DFT results

Compound; Symmetry; Functional; Result
NaBi2VO6; Cc; r2SCAN+rVV10; B0 54 GPa
CoTa2O7; P-1; r2SCAN+U+rVV10; "density 7.75 g cm⁻³; formation energy with respect to competing phases 79 meV/atom"
C11F6KNSi; Pm; r2SCAN+rVV10; total magnetic moment per atom 0.0 Bohr magnetons per atom
SrFe2O3(O2); P2/c; r2SCAN+U; total magnetic moment per atom 0.0 Bohr magnetons per atom